Calculated properties

Calculations on the reaction Mo(NO)* → Mo* + NO* on Mo(110) with harmonic transition-state theory on rev-vdW-DF2 (remark: this method missed its lab check on barriers) yield a log10 of the backward rate constant in s⁻¹ (300 °C, per site at unit coverages) of 7.8.